Computed values

We ran DFT-PBEsol on a (010)-oriented surface of Mg2 O3 Sr1 in Immm (4.1 Å thick film) and found that its electron affinity is 1.85 eV. When a sheet of BiSb2GaSe6 in Cm (3 layers) is calculated with DFT-HSE06, the computed energy gap is 0.90 eV.